First-principles data

BaCa [P4/nmm], (100) surface, 7.0 Å film
functional: HSE12s
work function φ: 2.54 eV

HgBiAs [P3m1], (11-20) surface, 10.2 Å film
functional: HSE06 hybrid DFT
calculated band gap: 0.76 eV

AgTeSe<sub>4</sub> [P2/c], (010)-oriented surface, 7.9 Å film
functional: r2SCAN meta-GGA
average DOS within approximately ±0.2 eV of the Fermi level: 0.391 states/eV per atom

barium strontium manganese fluoride BaSrMn<sub>2</sub>F<sub>12</sub> [R-3m]
functional: HSE06 hybrid DFT
remark: doubtful
electron band mass: 2.19 m_e

intermetallic NbRuNiAl [I-4m2], Ir<sub>Ru</sub> defect, 1 in 8
functional: DFT (PBEsol)
unit-cell edge length a: 3.984 angstrom
unit cell dimension c: 6.975 angstrom
average distance from the impurity site to the 12 nearest atoms: 2.709 angstrom
lattice volume change on a per-atom basis: 0.193 %

intermetallic Ti<sub>3</sub>Ru<sub>4</sub>Al [I4/mmm], (100)-oriented surface, 8.6 Å film
functional: DFT (PBEsol)
calculated band gap: 0.00 eV

intermetallic ScNiCu [Cmcm], (100)-oriented surface, 7.9 Å film
functional: HSE06 hybrid DFT
remark: doubtful: it includes the strain energy of another functional's geometry
surface energy γ: 1.58 J m⁻²

tetragonal calcium tungsten oxide, Sb<sub>W</sub> defect, 25% Sb
functional: DFT (PBEsol)
cell spin magnetic moment: 1 μ_B
maximum atom-resolved spin moment: 0.127 μ_B

hafnium niobium sulfide Hf<sub>4</sub>NbS<sub>10</sub> [C2/m]
functional: rVV10
bulk modulus K: 41 GPa

Ru2RhAl3 [P4/mmm], (110) surface, 6.3 Å film
functional: DFT (PBEsol)
calculated band gap: 0.00 eV

Ca2NF [Fd-3m], (001) surface, 9.9 Å film
functional: r2SCAN+D3(BJ)
E<sub>vac</sub> − E<sub>VBM</sub>: 2.94 eV

intermetallic GdCd<sub>2</sub> [P6/mmm], (11-20)-oriented surface, 9.8 Å film
functional: DFT (PBEsol)
calculated band gap: 0.00 eV

intermetallic MnCo<sub>2</sub> [Cmcm]
functional: r2SCAN meta-GGA
formation energy per atom: 0.36 eV/atom

intermetallic V<sub>3</sub>Co<sub>7</sub> [C2/m], Mn<sub>V</sub> defect (next to 12 Co), 1 in 9
functional: DFT (PBEsol)
unit-cell edge length a: 12.67 angstrom
b-axis lattice constant: 3.482 angstrom
unit cell dimension c: 4.921 angstrom
average distance from the impurity site to the 12 nearest atoms: 2.463 angstrom
lattice volume change on a per-atom basis: -0.244 %

intermetallic CaYIr<sub>4</sub> [F-43m], B<sub>i</sub><sup>0</sup> defect, 24-atom cell, from the pure elements
functional: AM05
remark: doubtful: it includes the strain energy of another functional's geometry
formation energy E<sub>f</sub>: 1.26 eV

MnFe4 [P-1]
functional: PBEsol+DMFT
max. long-lived d moment (PM state): 1.684 μ_B
maximum equal-time d-shell moment: 2.549 μ_B